DFT results

compound, space group, case, functional, remark, result
calcium nitride, C2/m, "(100) facet, 19.4 Å thin film", HSE12s, -, E_vac − E_CBM 1.69 eV
niobium tungsten carbide (Nb5WC3), P3m1, "tantalum atom occupying a tungsten lattice site, 1-in-4 replacement", v2-sregTM, -, electronic DOS in a window of about ±0.4 eV centered on the Fermi energy 0.426 states/eV per atom
intermetallic Mg2ScZn, I4/mmm, "(100) facet, 4.5 Å thin film", r²SCAN, -, average nearest-neighbor distance 2.859 Å; film thickness measured between the outermost atomic centers 2.964 Å; shortest interatomic distance 2.740 Å
scandium copper germanide (ScCuGe), P31m, -, GGA-PBEsol, -, electronic DOS in a window of about ±0.4 eV centered on the Fermi energy 0.228 states/eV per atom
CaPS3, P21/c, -, r²SCAN50, -, calculated widest DOS gap near the Fermi level EF 7.051 eV; calculated highest occupied to lowest unoccupied eigenvalue gap 7.051 eV
niobium digermanide, P3212, "zinc atom occupying a germanium lattice site, 1-in-18 replacement", GGA-PBEsol, -, energy of substitution 0.40 eV
BaMgAu2, R-3m, -, GGA-PBEsol, -, lowest zone-center optical phonon frequency (negative if imaginary) 68.69 cm⁻¹
intermetallic LaRhSn5, P4/mmm, "neutral tin monovacancy (12-fold site), 28-atom cell, μi = μi(pure element)", optB88-vdW, doubtful: it includes the strain energy of another functional's geometry, defect formation energy -0.19 eV
Ta2Ni3Ge, P63/mmc, "(10-10) surface, 12.6 Å film", GGA-PBEsol, -, E_surf 2.84 J m-2
intermetallic MgZrRh, Pnma, "(001) facet, 12.2 Å thin film", r²SCAN, -, work function φ 3.44 eV
intermetallic Ca3Mg2Ag, C2/m, "neutral interstitial hydrogen atom, 36-site supercell", r²SCAN, -, maximum host-atom displacement Δr_max 0.190 Å
intermetallic Co5Ni, P-62m, "neutral nickel monovacancy, 36-site supercell", r²SCAN, -, electronic DOS in a window of about ±0.4 eV centered on the Fermi energy 0.807 states/eV per atom; spin polarisation of the electronic states near the Fermi level -66.88 %; net spin magnetisation per cell 54.72 Bohr magnetons; maximum spin magnetic moment on a single atom 1.807 Bohr magnetons